Computed values

formula & theory & energy difference ΔE with respect to the starting configuration [eV] \\
\hline
Si: silicon with 2 Pt and 2 H added, structure 9f0208 & PBEsol & -0.11 \\
HfO2: monoclinic HfO2 with 2 O added, in charge state −2, structure 3f228e & PBEsol & -0.28 \\